formula & case & method & remark & initial-state Hf 4f binding-energy shift from the perfect crystal (one atom 2.7 Å from the defect's centre) [eV] & initial-state Hf 4f binding-energy shift from the perfect crystal (one atom 2.8 Å from the defect's centre) [eV] & initial-state Hf 4f binding-energy shift from the perfect crystal (one atom 4.0 Å from the defect's centre) [eV] \\
\hline
monoclinic HfO$_{2}$ & S$_\text{O}$–Y$_\text{Hf}$, defect charge -1, O site with CN = 3, host d(O–Hf) = 2.04–2.14 Å & r²SCAN & such values missed their lab check, which had only other elements; the frozen core may make Hf's shifts 10 to 20% too large & -0.29 & -0.30 & -0.12 \\